PBEsol run on Mg segregated at the Σ9 (114)[1-10] symmetric tilt grain boundary in bcc Mo, solute concentration at the boundary of 1 atom/0.84 nm² (remark: the same calculation in r2SCAN missed its lab check) finished: segregation energy at the most stable site, relative to a substitutional site in bulk Mo (negative = favorable segregation) = -1.06 eV